{"compound": "anatase O2Ti", "space_group": "No. 141", "system": "copper incorporated on the titanium sublattice, charge 0, spin 3/2, about C2v symmetry, nucleus: Cu with 6 O at 1.96 to 2.02 Å, part of the defect and with the most spin", "method": "r2SCAN on HSE06 geometries", "remark": "transition-metal guests' couplings missed their lab check; a lower, rearranged state exists; much of the isotropic part may be the PAW potential's error; the orbital term is left out, and may be large", "copper-63 isotropic hyperfine parameter [MHz]": -169}